ωB97M-V/SMD//B3LYP-D4 predicts that the third intermediate in the aqueous cleavage of the Si-Si bond of Si(SiH3)F2-SiH3 (a cluster model of silicon) by HF2⁻ (3 further explicit waters, etchant at 1 mol/L, associative path; at this point: with the bond broken and a new group on the center) has an intrinsic atomic orbital charge on the central Si of 1.68 e and an intrinsic atomic orbital charge on the leaving Si of -0.27 e.
transition-state theory on r2SCAN+rVV10 (no better than guessing on published processes) gives the initial uptake of HfCl4 after the inhibitor aniline (100 Pa; a full layer wherever it stays) on natively oxidized Cu (modeled by Cu₂O(100), 5.6 μ-OH/nm²) vs amorphous SiO₂ (4.1 OH/nm²) (precursor partial pressure 10 Pa) (remark: this method missed its lab check on sticking probabilities; first steps on ideal surfaces, not a film's selectivity; one patch of a glass that a learned potential made; the limits are for a further step that takes 1 s or no time; the slab has a lower form; this approach missed its lab check on selectivity) a lower limit of log10 of the uptake rate on oxidised Cu over that on SiO2 (150 °C) of -20.1, a lower limit of log10 of the uptake rate on oxidised Cu over that on SiO2 (250 °C) of -17.0, a lower limit of log10 of the uptake rate on oxidised Cu over that on SiO2 (350 °C) of -14.9, a upper limit of log10 of the uptake rate on oxidised Cu over that on SiO2 (150 °C) of -15.4, a upper limit of log10 of the uptake rate on oxidised Cu over that on SiO2 (250 °C) of -13.2 and a upper limit of log10 of the uptake rate on oxidised Cu over that on SiO2 (350 °C) of -11.7.
transition-state theory on rev-vdW-DF2//r2SCAN+rVV10 gives Mo(CO)6 adsorbed on a full inhibitor layer of benzotriazole (bound by benzotriazole + OH* → C6H4N3* + H2O; 3.6 per nm²) on amorphous Al₂O₃ surface with an OH density of 7.2 nm⁻² (slab cell with a surface area of 1.11 nm²) (remark: not checked against measurements; one patch of a glass that a learned potential made; the slab has a lower form; with estimated vibrations) a Arrhenius activation energy of molecular desorption (250 °C) of 0.37 eV, a log10 of the rate constant of molecular desorption in s⁻¹ (150 °C) of 12.0 and a log10 of the rate constant of molecular desorption in s⁻¹ (250 °C) of 12.8.
PBEsol gives Pca2₁ ZrO₂ ((001) film under -2% biaxial strain, lowest of the unconstrained polarization-reversal paths found, 32 f.u. reversed) (remark: not checked against measurements; the path passes a structure below both polar states) a switching barrier of 25.8 meV per formula unit.